Computed values

| Formula | Symmetry | Method | Remark | Energy of formation [eV per atom] |
|---|---|---|---|---|
| Zr<sub>4</sub>Ag<sub>3</sub> | I4/mmm | DFT (LDA) | doubtful: it includes the strain energy of another functional's geometry | -0.11 |
| ScHfIr<sub>2</sub> | I4/mmm | r2SCAN+D3(BJ) | doubtful: it includes the strain energy of another functional's geometry | -1.08 |
| WFePt<sub>2</sub> | I4/mmm | DFT-PBEsol | - | -0.23 |
| InGa<sub>4</sub>P<sub>2</sub>As<sub>3</sub> | I-4m2 | r2SCAN+D4 | doubtful: it includes the strain energy of another functional's geometry | -0.43 |